r²SCAN on r²SCAN+rVV10 geometries predicts that a C atom (in C3H9HfO3; bonded to 3 H and O; C-O 1.40 Å; one of 2 alike) of reacted Hf(OMe)4 (split into C3H9HfO3 (on O and Si) and CH3O (on Si)) on dried amorphous SiO2 surface with strained, exposed Si and a free OH density of 1.4 nm⁻² (θ = 0.69 nm⁻²) (remark: one small patch, and a learned potential made the glass; the surface is metastable, as it has a lower form; other products may be lower) has a Bader charge of C (ground state) of 0.47 e, a Bader charge of C (with the core hole, counting its charge) of -0.53 e, an adsorbate's gain of Bader electrons with the core hole (which overstates the charge transfer) of 0.13 and a range of the initial-state C 1s shifts over the like atoms (highest less lowest) of 0.15 eV.
vdW-DF2 gives SiH2(NMe2)2 adsorbed on bare Ru(0001) (coverage 0.99 per nm², reacted: split into SiC4H13N2 (on Ru) and H (on Ru), 1 Si-H bond opened) (remark: the same calculation in r2SCAN+rVV10 missed its lab check; other products may be lower) a reactive adsorption energy from the gas (negative if exothermic) of -2.20 eV.
r2SCAN meta-GGA predicts that an O atom (bonded to 2 In and 1 Ga; 3.71 Å from the defect) at an O vacancy holding two H (charge +2; as one H on metal and a hydroxyl; the missing O was bonded to 2 In, 1 Ga and 1 Zn; nearest metals In at 2.0 Å, Zn at 2.1 Å, Ga at 2.3 Å, In at 2.8 Å and Zn at 3.2 Å) in amorphous InGaZnO4 (remark: such values missed their lab check; a learned potential made the glass) has a quadrupole coupling C_Q of ¹⁷O of 5.50 MHz and a field-gradient asymmetry η of 0.38.
DD-r²SCAN gives As replacing O (As_O) in beta-gallium(III) oxide (4-fold Ga-coordinated O site, mean distance 2.01 Å, total magnetic moment 0 μB for q = +3 and 1 μB for q = +2, metastable configuration for q = +2) (remark: it has rearranged away from the named sites; one charge is never the lowest (negative U); such values missed their lab check) a vertical photoionization energy (electron release from charge +2) of 3.43 eV.
rev-vdW-DF2//r²SCAN+rVV10 gives the etch step (*Si)2(*SiH)SiH + F2(g) → (*Si)2(*SiH)SiF + HF(g) (F2 replacing H) on H-terminated Si(100)-(2×1), one H per dimer atom (periodic surface cell, 1.18 nm² in area) (remark: r2SCAN+rVV10 missed its lab check on barriers; a lower path may exist; no saddle was found) an overall barrier (largest rise from any state to a later one, desorption included) of 0.34 eV.
rev-vdW-DF2 predicts that N in place of one Ta atom 3.3 Å below the N-terminated ε-TaN(10-11) surface (optimized geometry has N off its nominal site) has a height of N above the clean surface's top atoms of -2.62 Å, a displacement of N from the lattice site of 1.73 Å, a distance from N to the nearest Ta of 1.84 Å, a Bader charge of N of -1.17 e and a largest displacement of a host atom of 0.33 Å.
HSE06 hybrid DFT predicts that O substituting for N in a stack of amorphous ZrO2 sandwiched between TiN(001) electrodes, with 5.2 nm⁻² of excess O (4.3 Å into the electrode, measured from interface 1, bonded to 6×Ti, 8.6×10¹³/cm²) (remark: one site in one model; not checked against measurements) has a formation energy at the electrode's Fermi level (against O2 molecules and N2 molecules) of -1.44 eV.
PBEsol + defect scattering theory predicts that the Ta self-interstitial (Ta_i) in tantalum trialuminide in I4/mmm, tetragonal (Strukturbericht D0_22) (remark: not checked against measurements; only the initial slope, as a whole at.% may add far less; may not be converged with the cell's size; a host atom left its site as it relaxed; spin-orbit coupling would change it) has a residual resistivity in the dilute limit (averaged over directions) of 171 μΩ cm per at.%.
HSE06-D3(BJ)//r²SCAN+rVV10 gives the reaction O-H* + Ru(C6H6)(chd) → O-Ru(C6H6)(chd·H)* (Ru(C6H6)(chd) = (benzene)(1,3-cyclohexadiene)ruthenium) on amorphous Al2O3 with 7.2 OH per nm² (1.11 nm² cell) (remark: not checked against measurements; one patch of a glass that a learned potential made; other bonds change too; the slab has a lower form) a reaction energy (from the separated reactants to the adsorbed products) of -0.83 eV.
rev-vdW-DF2 predicts that the cyclic fragment cyclo[C(CH2CH3)(SiH2)CHCHCHCH] on the Si-terminated IrSi(011) slab (cell axes b < a < c) has a shortest bond from adsorbate Si to surface Ir of 2.36 Å, a shortest bond from adsorbate H to surface Ir of 1.85 Å, a shortest bond from adsorbate C to surface Si of 1.93 Å, a shortest bond from adsorbate C to surface Ir of 2.40 Å, a longest C-C bond length within the adsorbate of 1.59 Å and a C-Si bond length within the adsorbate of 1.93 Å.
DFT (PBEsol) predicts that P42/nmc tetragonal Hf0.5Zr0.5O2, La on 6.25% of cation sites, compensating O vacancies on 1.56% of O sites (ε_xx = ε_yy = +2% referred to the polar phase's (111) plane, this phase's own lowest-energy orientation, one SQS realization, Hf15Zr15La2O63) (remark: not checked against measurements; the tetragonal cell is distorted, and is tetragonal only on average) has a mean optical permittivity of 5.25.
ωB97M-V//ωB97X-D3(BJ) gives the gas-phase reaction between MoCl5 and SiF2 yielding the insertion product Mo(SiClF2)Cl4 (remark: this method missed its lab check on transition metals' reaction enthalpies) a reaction enthalpy at 298 K of -184.1 kJ/mol, a Gibbs energy of reaction at 100 °C and 1 bar of -119.2 kJ/mol, a Gibbs energy of reaction at 200 °C and 1 bar of -101.2 kJ/mol, a Gibbs energy of reaction at 300 °C and 1 bar of -83.1 kJ/mol and a Gibbs energy of reaction at 400 °C and 1 bar of -65.2 kJ/mol.
DFT (PBEsol) gives Sn-substituted perovskite SrTiO3 (3 Sn on Ti sites per 8 formula units) (one SQS supercell relaxed to zero stress, P1 symmetry, pseudocubic a ≤ b ≤ c) (remark: not checked against measurements; functionals disagree on how polar it is; omits the quantum motion that keeps real SrTiO3 non-polar; includes local shifts around the defects) a mean polar displacement of Ti along a of 0.054 Å, a mean polar displacement of Ti along b of 0.052 Å and a mean polar displacement of Ti along c of 0.036 Å.
RPBE//rev-vdW-DF2 gives the reaction TiCpNCl2* + H* → TiCpNCl* + HCl* on N/Ti-terminated TiN(100) (remark: a lower minimum lies just before the saddle; probably too high; only an estimate, as no saddle converged; a reactant or product has no intact minimum) an activation barrier from the separately adsorbed reactants of 1.86 eV.
transition-state theory on r²SCAN+rVV10 predicts that the reaction N-H* + MoO2Br2 → N-MoOBr2(OH)* on AlN(0001) with three NH2 and one NH3 per four surface Al atoms (1.00 nm² slab cell, gas phase at 10 Pa) (remark: this method missed its lab check on sticking probabilities; a lower path may exist; a proton moves first, over the path's highest saddle; includes a surface proton's move; other bonds change too; the polar slab has an unscreened field; the product can fall back, so it assumes a further step that takes 1 s; with estimated vibrations) has a log10 of the net rate per site in s⁻¹, ignoring competing reactions (150 °C) of -2.7, a log10 of the net rate per site in s⁻¹, ignoring competing reactions (250 °C) of -5.0, a log10 of the net rate per site in s⁻¹, ignoring competing reactions (350 °C) of -6.5 and a log10 of the net rate per site in s⁻¹, ignoring competing reactions (450 °C) of -7.6.
RPBE on r²SCAN geometries gives vacancy-mediated Si diffusion in tantalum monocarbide in Fm-3m, cubic (C sublattice, paired with V_C, rich limits at the elemental references or the onset of spontaneous vacancy formation, other compounds not considered) (remark: the same calculation in r2SCAN missed its lab check; diffusion in real samples may be far faster) an activation energy of diffusion with equilibrium vacancies (Ta-rich) of 2.99 eV and an activation energy of diffusion with equilibrium vacancies (C-rich) of 3.40 eV.
RPBE on r²SCAN geometries gives Mg on Al's site in RuAl in Pm-3m (rich limits set by the pure elements or spontaneous vacancies, ignoring other compounds) (remark: not checked against measurements) a solution energy (Ru-rich, Mg from bulk Mg) of 0.51 eV and a solution energy (Al-rich, Mg from bulk Mg) of 1.78 eV.
r2SCAN meta-GGA predicts that interstitial Ta in zinc-blende AlP in F-43m (remark: the spin is unsure; a lower state may be missing) has a unpaired electrons (charge +3) of 2, a unpaired electrons (charge +2) of 3, a unpaired electrons (charge +1) of 2, a unpaired electrons (charge 0) of 1, a local moment on the Ta atom (charge +3, in its PAW sphere) of 1.04 μB and a local moment on the Ta atom (charge +2, in its PAW sphere) of 1.46 μB.
rev-vdW-DF2 gives tmm adsorbed on Mo/N-terminated β-Mo2N(001) (tmm: trimethylenemethane) (remark: the program warned about an electronic state) a net Bader charge on the adsorbate of -0.87 e, a work function change on adsorption (one adsorbate per 1.08 nm²) of -0.14 eV and a highest harmonic wavenumber of the adsorbate of 3081 cm-1.
PBEsol (partly with r²SCAN force constants) + T-matrix and Boltzmann transport gives Co replacing In (Co_In) in cubic indium(III) oxide (In(S6) site, charge q = 0, n_def = 1e20 cm⁻³) (remark: the same calculation in r2SCAN missed its lab check) a reduction of the lattice thermal conductivity at 300 K of 5.7 % and an added thermal resistivity at 300 K of 4.7 m K/kW.
r²SCAN+rVV10 predicts that the ligand transfer F* + SiCl2(CH3)2 → Cl* + SiFCl(CH3)2, which hands Cl to a top Sn atom (originally bonded to 6 F) on (001)-oriented SnF4 surface (periodic surface cell, 1.65 nm² in area) has a Bader charge of the reacting Sn atom at the transition state of 2.75 e, a Bader charge of the reacting F atom at the transition state of -0.79 e, a Bader charge of the reacting Si atom at the transition state of 2.91 e and a Bader charge of the reacting Cl atom at the transition state of -0.54 e.
r2SCAN meta-GGA predicts that tungsten in Im-3m, cubic (stretched equally in all directions within (110), thickness unconstrained) (remark: past the first instability in r2SCAN) has an in-plane normal stress (along [001], at the highest stress, positive in tension) of 27.3 GPa, an in-plane normal stress (perpendicular to [001] in the plane, at the highest stress, positive in tension) of 33.1 GPa, a shortest W-W distance (among the unstrained crystal's neighbours, at the highest stress) of 2.68 Å and a longest W-W distance (among the unstrained crystal's neighbours, at the highest stress) of 3.48 Å.
DD-RSH-CAM predicts that an Al interstitial defect (Al_i) in HZO in P2_1, monoclinic (alloy with ordered site occupancies) (remark: a lower state may be missing; this method missed its lab check) has a transition level above valence band (+3/+2) of 5.21 eV, a transition level below conduction band (+3/+2) of 1.54 eV, a transition level above valence band (+2/0) of 5.51 eV, a transition level below conduction band (+2/0) of 1.24 eV, a transition level above valence band (0/-1) of 5.59 eV and a transition level below conduction band (0/-1) of 1.15 eV.
ωB97X-D3(BJ) predicts that the reactant complex (RC) for the abstraction MoO2Br2(g) + CH3(g) → MoO2Br(g) + CH3Br(g) (spin-1/2 state) has a Mo-Br distance (bond that the reaction breaks) of 2.40 Å, a Mo-Br Mayer bond order (bond that the reaction breaks) of 1.02, a C-Br distance (bond that the reaction forms) of 3.38 Å and a C-Br Mayer bond order (bond that the reaction forms) of 0.00.
ωB97X-D3(BJ) predicts that the gas-phase reaction MoOF4 + SiH(OSiH3)3 → Mo(Si(OSiH3)3)(OH)F4 (second reactant: a molecular model of a hydride; surface modeled: silica) (remark: a species has a lower, rearranged form) has a H-Si distance (broken bond, in the product) of 2.93 Å, a H-Si Mayer bond order (broken bond, in the product) of 0.00, a Mo-Si distance (new bond in the product) of 2.52 Å, a Mo-Si Mayer bond order (new bond in the product) of 0.78, a H-O distance (new bond in the product) of 0.97 Å and a H-O Mayer bond order (new bond in the product) of 0.93.
r2SCAN meta-GGA predicts that a Ga atom (bonded to 4 O at 1.81 to 1.88 Å) in amorphous oxide with a metal composition of In:Ga:Zn = 5:1:6 (melt-quench model no. 2, without defects) (remark: such values missed their lab check; a learned potential made the glass) has a quadrupole coupling C_Q of ⁷¹Ga of -23.0 MHz and a field-gradient asymmetry η of 0.85.
DD-PBE0 on HSE06 geometries gives the H-P pair (H_i–P_N) in alpha-gallium(III) nitride (charge 0, spin 1/2, about Cs symmetry, nucleus: Ga with 3 N at 1.92 to 1.94 Å, 1 H at 2.09 Å and 1 P at 2.24 Å, 2.09 Å from the atom with the most spin) (remark: this charge is never the stable one) a quadrupole coupling eQVzz/h of ⁶⁹Ga of 17.8 MHz and a net spin on the atom (in its Voronoi cell) of 0.038 electrons.
r²SCAN+rVV10 gives the reaction PH3(g) → PH2* + H* (dissociative adsorption) at the two atoms of one dimer (bare Si and bare Si) on Si0.5Ge0.5(001)-(2×1), clean surface (slab model with a 2.46 nm² lateral cell) (remark: not checked against measurements; one random arrangement of the alloy) an adsorption energy before reaction (negative if bound) of -1.37 eV and a reaction energy (from the separated reactants to the product) of -2.32 eV.
HSE06 hybrid DFT gives half-Heusler MgCuBi (r²SCAN geometry) a product ρλ of resistivity and mean free path (constant mean free path) of 35.3 ×10⁻¹⁶ Ω m².
r²SCAN with semicore states predicts that an O atom (bonded to 1 In, 1 Ga and 1 Zn at 1.80 to 2.14 Å) in amorphous oxide with a metal composition of In:Ga:Zn = 1:1:2 (melt-quench model no. 4, without defects) (remark: such values missed their lab check; a learned potential made the glass) has a quadrupole coupling C_Q of ¹⁷O of 5.69 MHz.
r²SCAN+rVV10 predicts that a short-circuited Pt(001)/BaTiO3(001)/Pt(001) capacitor with a tetragonal P4mm film (17 cation planes thick, ending in BaO, at -3% biaxial strain, fcc Pt strained to fit the film, single domain, planes counted from the interface that the polarization points away from) (remark: not checked against measurements; an interface reacted) has a density of states at the Fermi level in cation plane 1 of 0.016 per eV per cation, a density of states at the Fermi level in cation plane 2 of 0.011 per eV per cation, a density of states at the Fermi level in cation plane 3 of 0.00017 per eV per cation, a density of states at the Fermi level in cation plane 4 of 0.00066 per eV per cation, a density of states at the Fermi level in cation plane 5 of 6.4e-06 per eV per cation and a density of states at the Fermi level in cation plane 6 of 3.7e-05 per eV per cation.
rev-vdW-DF2 gives the CH3CHCH* → CH2CHCH* + H* step on the Ni-terminated δ-Ni2Si(100) slab (axes b < a < c) (remark: not checked against measurements) a reaction energy (each species adsorbed separately) of 0.38 eV.